[HSE06 hybrid DFT] sapphire (Al2O3), Mg_Al–Zr_Al pair, charge -1, spin 1/2, about C1 symmetry, nucleus: Al with 6 O at 1.80 to 2.00 Å, 3.27 Å from the atom with the most spin (remark: the isotropic part lacks core polarization): isotropic ²⁷Al HFCC = 15.6 MHz, axial part b of the aluminum-27 hyperfine interaction (A∥ = A_iso + 2b) = 0.78 MHz
[DFT (PBEsol)] cubic Sc2O3 [Ia-3], Fe on Sc's site next to a vacancy of Sc, in the lowest form on its migration path (remark: a rival form or path lies close; the supercell may bias an open shell's anisotropy; not checked against measurements): lowest principal value of the elastic dipole tensor for q = -3, EF = E_VBM (positive = expansive) = 4.0 eV, middle of the three eigenvalues of the elastic dipole P, charge state q = -3, Fermi level pinned at the VBM, P > 0 for expansion = 4.8 eV, largest principal value of the elastic dipole tensor in charge state -3 with the Fermi level at the VBM (positive for lattice expansion) = 11.6 eV
[HSE06 on r2SCAN geometries] am-Ga2O3, O atom (bonded to 3 Ga; 3.76 Å from the defect) (the higher in coupling of 2 such) at interstitial H (charge +1; as a hydroxyl; nearest metals Ga at 2.4 Å, Ga at 2.4 Å, Ga at 2.6 Å, Ga at 2.7 Å and Ga at 3.4 Å) (remark: such values missed their lab check; a learned potential made the glass): nuclear quadrupole coupling constant C_Q of ¹⁷O = 6.33 MHz
[DFT (PBEsol)] Cu/Zn(2 ML)/Cu(100) with the overlayer pseudomorphic, single adatom (remark: not checked against measurements; the adatom is metastable, as it's lower once it enters or rearranges the surface; it may sink or react before it hops; the adatom is partly embedded, or the surface buckles under it; probably depends on the cell's size; the added element's arrangement is assumed): adatom migration barrier for hopping in the most favorable direction = 0.207 eV
[PBEsol ΔSCF on r2SCAN+rVV10 geometries] bare β-Si3N4(0001), C atom (in C8H21N2Si; bonded to 2 H, C and N; one of 4 alike) of reacted SiH2(NEt2)2 (split into C8H21N2Si (on N and Si) and H (on Si)), coverage 0.67 per nm² (remark: not checked against measurements; the surface is metastable, as it has a lower form; other products may be lower): C 1s CLS relative to the free SiH2(NEt2)2 molecule, C bound to 2 H, N and C = 0.57 eV
[r2SCAN on r2SCAN+rVV10 geometries] silanol-terminated SiO2 (α-cristobalite, (101) face) with 4.9 single ≡Si–OH sites per nm², Si atom (in C6H18BiClSbSi2; bonded to 3 C and Sb; one of 2 alike) of the adsorbed product of the step O-BiCl2* + Sb(SiMe3)3 → O-BiCl(Sb(SiMe3)2)* + SiMe3Cl (earlier: BiCl3 binds at O-H and loses Cl as HCl), coverage 0.61 per nm² (remark: the product may have lower forms; less sure, as electrons probably drifted into a level that the hole pulls down): Bader charge on Si in the core-hole state, including the charge of the hole = 1.28 e, Bader electrons gained by the adsorbate upon core-hole creation (overestimates the charge transfer) = 0.09
[HISS] nitrogen on the oxygen site near the interface of a-SiO2 on a-InGaZnO4, 2.5 Å into the amorphous InGaZnO4 from interface 1, at a site bonded to 1 Ga + 1 In + 1 Zn, Fermi level at the VBM of amorphous InGaZnO4, against N2 molecules and O2 molecules (remark: one site in one model; includes a wider rearrangement of the stack; not converged with the cell's size; not checked against measurements): E_f (q = +2) = -0.03 eV, E_f (q = +1) = 3.04 eV
[B3LYP-D4/C-PCM with 12 explicit outer waters] [Co(NO3)2(H2O)4]+ (solvent: water), octahedral, singlet, ligand bound by 2 O; ligand, in any protonation state: nitrate: mean coordination bond length ⟨Co–O_lig⟩ = 1.930 Å, average Co–OH₂ bond length = 1.909 Å, no. of H-bonds donated to outer H₂O = 7, number of HOH···solute hydrogen bonds from the outer waters = 4